Simulation summary

trigonal ordered Hg0.25Zn0.75S (#156) ((0001) plane strained biaxially by -2%) was studied in r²SCAN, where its lattice parameter a equals 3.804 Å, its c equals 13.07 Å, its mass per unit volume equals 5.323 g cm⁻³, its average nearest-neighbor distance ⟨dNN⟩ equals 2.341 Å, its shortest bond length from S to its first coordination sphere equals 2.305 Å and its distance from sulfur to the furthest atom in its first coordination sphere equals 2.519 Å. trigonal PbBeZn2Se4 (#156) was studied in MACE-MPA-0 (machine-learned potential), where its formation energy equals -0.58 eV atom⁻¹.